N4 Ru1 Ti2 V1 in No. 187 by PBEsol => formation energy per atom -1.0 eV atom⁻¹
Ir8Ag in I4/mmm by optPBE-vdW => density of states N(E) averaged over approximately EF ± 0.2 eV 1.246 states/eV per atom
Li2SiSO6 in R3 by RPA@r2SCAN => formation energy per atom -2.0 eV atom⁻¹
Pd5 Ti3 in No. 123 by AM05 => density of states N(E) averaged over approximately EF ± 0.2 eV 0.705 states/eV per atom
Ge2 S1 Se1 Te2 in No. 3 by B1WC => strong-absorption onset (α = 10 μm⁻¹) 2.237 eV, optical reflectivity at a wavelength of 589 nm 36.63 %, index of refraction n for 589 nm light 4.055, optical constant k at λ = 589 nm 0.201, index of refraction n for 193 nm light 1.940, optical constant k at λ = 193 nm 2.138
Bi1 Ga1 O6 S1 in No. 149 by PBEsol => static dielectric constant ε0 31
Cu1 In2 Li1 Se4 in No. 121 by PBEsol (remark: doubtful: the gap is so narrow that the bands may be inverted) => harmonic mean of the directional hole effective masses 0.197 m0
Ga2 Se1 Te1 in No. 187 by rev-vdW-DF2 (remark: doubtful: the gap is so narrow that the bands may be inverted) => harmonic mean of the directional hole effective masses 0.126 m0
Mg1 N1 O1 Sc1 in No. 57 by DSH => computed Eg (direct) 3.680 eV
Co2 Y1 Zr1 in No. 123 by r2SCAN => wavenumber of the lowest-lying optical phonon at the Brillouin zone centre (negative if imaginary) 102.5 1/cm
W2Si3C5 in Imm2, +1.5% uniaxial strain along [010] by MACE-MPA-0 (machine-learned potential) => E(ε) − E(0) 1.582 meV/atom, applied uniaxial stress (σ > 0 for tension) 2.906 GPa
Hg3 S4 Se2 Zn3 in No. 156, uniaxially strained by +1.5% along [112̄0] by PET-OMat-S+D3(BJ) (machine-learned potential) => E(ε) − E(0) 0.843 meV/atom, applied uniaxial stress (σ > 0 for tension) 0.756 GPa